Calculated properties

DFT (PBEsol) run on GeSb2SeTe3, ultrathin sheet (remark: doubtful) finished: ionisation energy = 5.70 eV
r2SCAN meta-GGA run on Ta3Ti3C4 [#156] finished: computed bandgap = 0.00 eV